DFT results

* W2MoPtTe8 (Pm): PBE+D3(BJ) (remark: doubtful: the cell and its end members may not have kept one structure) energy of mixing from WMoTe4 and WPtTe4 in the P21/m structure 36.27 meV/atom